Calculations on interstitially segregated O at the Σ3 (111)[1-10] STGB in bcc W (one O atom per 0.17 nm² of boundary, pulled along its normal at 0 K with the lateral lattice held, 30-site bicrystal 4.5 Å across at its narrowest with boundaries 14 Å apart, strain counted from the clean bicrystal's length, tension positive) with RPBE yield a normal stress under 0% tensile strain of -4.3 GPa, a normal stress under 3% tensile strain of 7.9 GPa, a normal stress under 6% tensile strain of 16.0 GPa, a normal stress under 7.5% tensile strain of 17.9 GPa, a normal stress under 8.25% tensile strain of 19.0 GPa and a normal stress under 9% tensile strain of 12.8 GPa.
Calculations on Si substituting for Mo at the Σ5 (310)[001] symmetric tilt grain boundary in bcc Mo (one Si atom per 0.31 nm² of boundary, pulled along its normal at 0 K with the lateral lattice held, 52-site bicrystal 5.2 Å across at its narrowest with boundaries 13 Å apart, strain counted from the clean bicrystal's length, tension positive) with PBEsol (remark: not fully relaxed) yield a normal stress under 12.75% tensile strain of 20.1 GPa, a normal stress under 13.5% tensile strain of 20.4 GPa and a normal stress under 15% tensile strain of 20.2 GPa.
With PBEsol, we obtain for Tl substituting for Au at the Σ7 (321)[-111] symmetric tilt grain boundary in fcc Au (one Tl atom per 0.32 nm² of boundary, pulled along its normal at 0 K with the lateral lattice held, 44-site bicrystal 5.1 Å across at its narrowest with boundaries 12 Å apart, strain counted from the clean bicrystal's length, tension positive) (remark: not fully relaxed; a rearranged structure's, as it has already given way in part) a normal stress under 18% tensile strain of 5.4 GPa.
With RPBE, we obtain for a perfect crystal of fcc Ir (pulled normal to (111) at 0 K with the lateral lattice held and no shear, in its smallest cell, which allows no slip, tension positive) a normal stress under 0% tensile strain of 0.2 GPa, a normal stress under 3% tensile strain of 17.1 GPa, a normal stress under 6% tensile strain of 29.6 GPa, a normal stress under 9% tensile strain of 38.3 GPa, a normal stress under 12% tensile strain of 43.8 GPa and a normal stress under 15% tensile strain of 46.6 GPa.
Calculations on a perfect crystal of C11b WSi2 (pulled normal to (101) at 0 K with the lateral lattice held and no shear, in its smallest cell, which allows no slip, tension positive) with r2SCAN yield a normal stress under 0% tensile strain of 0.0 GPa, a normal stress under 3% tensile strain of 13.0 GPa, a normal stress under 6% tensile strain of 23.4 GPa, a normal stress under 9% tensile strain of 31.4 GPa, a normal stress under 12% tensile strain of 37.2 GPa and a normal stress under 15% tensile strain of 41.4 GPa.
Calculations on Sb segregated to a substitutional site at the Σ5 (310)[001] STGB in fcc Cu (one Sb atom per 0.20 nm² of boundary, pulled along its normal at 0 K with the lateral lattice held, 40-site bicrystal 3.6 Å across at its narrowest with boundaries 12 Å apart, strain counted from the clean bicrystal's length, tension positive) with r2SCAN yield a normal stress under 0% tensile strain of -6.0 GPa, a normal stress under 3% tensile strain of -0.3 GPa, a normal stress under 6% tensile strain of 4.6 GPa, a normal stress under 9% tensile strain of 8.5 GPa, a normal stress under 12% tensile strain of 11.5 GPa and a normal stress under 15% tensile strain of 12.6 GPa.
Calculations on Zr substituting for Ni at the Σ9 (221)[1-10] symmetric tilt grain boundary in CsCl-type NiAl (one Zr atom per 0.25 nm² of boundary, pulled along its normal at 0 K with the lateral lattice held, 56-site bicrystal 4.0 Å across at its narrowest with boundaries 14 Å apart, strain counted from the clean bicrystal's length, tension positive) with RPBE (remark: a lower structure of the boundary may exist; a rearranged structure's, as it has already given way in part) yield a normal stress under 12% tensile strain of 11.4 GPa, a normal stress under 15% tensile strain of 13.9 GPa, a normal stress under 18% tensile strain of 15.8 GPa, a normal stress under 19.5% tensile strain of 16.4 GPa, a normal stress under 20.25% tensile strain of 16.7 GPa and a normal stress under 21% tensile strain of 11.2 GPa.
With PBEsol, we obtain for the Σ5 (210)[001] symmetric tilt grain boundary in fcc Al (pulled along its normal at 0 K with the lateral lattice held, 32-site bicrystal 4.0 Å across at its narrowest with boundaries 15 Å apart, 450 eV cutoff, strain counted from the clean bicrystal's length, tension positive) a normal stress under 18% tensile strain of 9.8 GPa, a normal stress under 21% tensile strain of 10.2 GPa, a normal stress under 24% tensile strain of 10.8 GPa and a normal stress under 27% tensile strain of 11.0 GPa.